orthorhombic Zr2Ru2IrRh3 (space group Fmmm) by MACE-MPA-0 (machine-learned potential) -> ΔHf -0.5 eV/atom
V2FeNiSn2 (space group I-42d) by PBEsol -> ΔHf -0.1 eV/atom
monoclinic ZnCd3Ge2Pb2As8 (space group C2) by PET-MAD-S 1.6 (machine-learned potential) -> ΔHf -0.1 eV/atom
trigonal Ti8Si2C3N3 (space group P-3m1) by r2SCAN-L (remark: doubtful: it includes the strain energy of another functional's geometry) -> ΔHf -1.2 eV/atom
tetragonal Ca3ZnTa4N4O8 (space group P-42m) by HSE06 -> ΔHf -2.2 eV/atom
monoclinic Hf2VS4Te2 (space group C2/m) by rVV10 -> ΔHf -1.1 eV/atom
orthorhombic TiNbPd14 (space group Cmmm) by PBEsol -> ΔHf -0.3 eV/atom
monoclinic CrTe2I (space group C2/m), freestanding sheet, 1L by MACE-MPA-0+D3(BJ) (machine-learned potential) -> ΔHf -0.2 eV/atom